Computed values

Nb₃ScO₆ (P6₃22, #182), (11-20) facet; DFT-r2SCAN; specific surface energy: 1.88 J m⁻²
TcIn₂₂SiAs₈Te₂₄ (Cm, #8); r2SCAN+rVV10; mass density: 5.63 g/cm^3; formation energy with respect to competing phases: 75 meV per atom; energy of cohesion: 3.08 eV atom⁻¹; total density of states (TDOS) at EF: 0.00 per eV per atom